formula & system & functional & remark & unit cell parameter a [angstrom] & unit-cell edge length b [angstrom] & cell length c [angstrom] & V/Z [Å³] & maximum deviation of the cell angles from 90° [degrees] \\
\hline
F-doped anatase TiO$_2$ with 4 F substituting for O and 1 titanium vacancy per 16 formula units & most stable of the configurations tested, unstressed, C2 space group, axes in the ideal anatase setting with a ≤ b & r2SCAN+rVV10 & not checked against measurements & 3.791 & 3.791 & 9.436 & 33.90 & 0.2 \\